{"formula": "CaMg5Sc4", "sg": "P4/mmm", "case": "Lu substituting for Sc (next to 8 Mg and 6 Sc), 1 in 16", "xc": "rev-vdW-DF2", "remark": "doubtful: it includes the strain energy of another functional's geometry", "substitution energy E_sub [eV]": -0.05}